Simulation summary

Within DFT (r2SCAN), a dilute Ga dopant in Ti6CN2 (P42/mnm) is found to have a solution energy of Ga of 2.07 eV, a solution energy of Ga referenced to its chemical potential at saturation of 3.57 eV and a misfit volume of Ga of 17.1 Å^3.
A (112) slab of LaPd2Sb2 (P4/nmm) was studied in DFT (r2SCAN), where its surface energy equals 0.74 J/m².
An interstitial silicon atom in ordered In0.5Ga0.5N (Pmc21) was studied in DFT (r2SCAN), where its lattice volume expansion due to a single silicon interstitial equals 27.6 Å^3 and its net cell magnetic moment change ΔM for one added Si atom equals 0.00 μB.
Within DFT (r2SCAN), a (111) slab of Sc4Co3Ru (Im-3m) is found to have a surface energy of 2.08 J/m².
Within RPBE, the (10-12) surface of SrYIn (P63/mmc) is found to have a RPBE ΔE_ads(*N) of -2.39 eV.
Sc3Se2S2 (C2/m) was studied in DFT (PBEsol), where its calculated density equals 4.16 g/cm3, its energy relative to the most stable decomposition products equals 0 meV/atom and its total density of states (TDOS) at EF equals 0.28 per eV per atom.
inverse spinel CuGa2O4 (Imma) was studied in r2SCAN+U, where its calculated density equals 6.21 g/cm3 and its energy relative to the most stable decomposition products equals 16 meV/atom. Measurements on CuGa2O4 (spinel, Fd-3m) find a density of 6.17 g/cm³ (X-ray density).
Within DFT (r2SCAN), CaGdTh(PO4)3 (P1) is found to have a modulus of rigidity (G) of 59 GPa and a Young's modulus E of 152 GPa.
wurtzite-stannite Cu2HgSiSe4 was studied in hybrid DFT (HSE06), where its V/N equals 22.8 Å^3/atom.
Within DFT (r2SCAN), Sm2Mn2Fe15 (R-3m) is found to have a lowest antisite pair formation energy of -0.02 eV.
Within DFT (r2SCAN), Pt31HfS32 (Imm2) is found to have a ΔEf of -0.56 eV atom⁻¹.
Within TASK, ordered CuGa0.5Al0.5Se2 (I-4) is found to have a calculated band gap of 1.57 eV. As measured, CuGa0.5Al0.5Se2 (alloy) has a band gap of 2.21 eV (single crystal, 10 K, from A exciton series, wavelength-modulated reflectivity).
Within RPBE, a (001) slab of La5CS4 (I4/m) (remark: on (001), next to C and La) is found to have a ΔE‡(N2* dissociation, RPBE) of 0.23 eV and a RPBE dissociative adsorption energy of N2 (adjacent fragments) of -0.90 eV.
Within rev-vdW-DF2, the (10-13) surface of 1T-MoS2 (P-3m1) (remark: perhaps lowered by a distortion) is found to have a surface energy of 0.34 J/m².
TbPd5In2 (I4/mmm) was studied in DFT (r2SCAN), where its calculated density equals 11.01 g/cm3, its energy relative to the most stable decomposition products equals 22 meV/atom and its total density of states (TDOS) at EF equals 0.27 per eV per atom.
A neutral Te vacancy in Tl2ZnGeTe4 (I-42m) (Te-rich) was studied in r2SCAN+rVV10, where its defect formation enthalpy ΔHf equals 1.35 eV.
A (101) slab of Rb3NbTe2Se2 (Fmm2) was studied in r2SCAN+rVV10, where its surface energy equals 0.32 J/m².
Within a learned potential, on slabs that it relaxed and DFT didn't, HoCoSi2 (Cmcm) (face: (0 1 0)) is found to have a Wulff-averaged surface energy from slabs optimized by a machine learning interatomic potential without DFT relaxation of 1.77 J/m², a percentage area of the dominant form in the equilibrium habit, from slabs optimised with a machine-learned interatomic potential and not DFT of 33 %, a flatness of the Wulff construction from slabs optimized with a machine-learned interatomic potential and not with DFT of 1.014, an elongation of the Wulff construction from slabs optimized with a machine learning interatomic potential but not with DFT of 1.13, a sphericity Ψ of the Wulff construction from slabs optimized with a machine-learned interatomic potential and not with DFT of 0.96 and an A({010})/A_total in the Wulff construction (slabs relaxed by MLIP only, not DFT) of 3 %.
Mg2GaCr3S8 (R-3m) was studied in r2SCAN+rVV10, where its Wulff shape elongation equals 1.06, its ECS flatness equals 1, its Wulff-averaged surface energy equals 0.96 J/m², its formation energy at a particle size of 5 nm equals -1.043 eV atom⁻¹ and its sphericity of the equilibrium crystal shape equals 0.94.
Within r2SCAN+U, CrP3O9 (P-6c2) is found to have an incompressibility of 61 GPa.
Cd4Te6O13Cl6 (P-1) was studied in hybrid DFT (HSE06), where its calculated Eg^dir equals 4.73 eV.
Li5Sr3Cd2 (Cmmm) was studied in r2SCAN+rVV10, where its incompressibility equals 16 GPa.
Sr2YTaO6 (I4/m) was studied in DFT (r2SCAN), where its calculated density equals 6.36 g/cm3, its energy relative to the most stable decomposition products equals 16 meV/atom and its cohesive energy of the solid equals 6.71 eV atom⁻¹.
Sn3Te4 (R-3m) was studied in DFT (r2SCAN), where its V/N equals 32.8 Å^3/atom.
Within DFT (r2SCAN), ZnMnTeO6 (P-31c) is found to have a Wulff shape elongation of 1, an ECS flatness of 2.17, a proportion of the equilibrium particle surface occupied by the dominant facet type of 59 %, a Wulff-averaged surface energy of 0.94 J/m², a formation energy at a particle size of 5 nm of -1.426 eV atom⁻¹ and a sphericity of the equilibrium crystal shape of 0.84.
Within DFT (r2SCAN), Pr2(CN2)3 (C2/m) is found to have a V/N of 14.5 Å^3/atom.
A (01-12) slab of AuScO2 (R-3m) was studied in DFT (r2SCAN), where its ionization energy equals 5.07 eV.
Within the study of a defect (r2SCAN, against HSE06's band edges), interstitial Br in SnGe2O6 (C2/c) is found to have a defect formation energy at mid-gap under the most favorable growth conditions of 3.36 eV and a midgap interstitial formation energy E_form relative to the elemental phase of 2.28 eV.
Within G0W0 with the Bethe-Salpeter equation (from r2SCAN), Hg(C5H3N6)2·2H2O (P21/c) (remark: estimated for the indirect exciton, with the direct one at 3.41 eV) is found to have a calculated Eg^opt (G0W0+BSE) of 3.30 eV.
Within DFT (r2SCAN), RbTi2OSe2 (P4/mmm) is found to have a modulus of rigidity (G) of 35 GPa and a Young's modulus E of 86 GPa.
Sr3Bi4 (Cmcm) was studied in DFT (r2SCAN), where its calculated band gap equals 0.00 eV.
Within r2SCAN+rVV10, Nd5As2O10Cl (C2/m) is found to have a V/N of 15.8 Å^3/atom.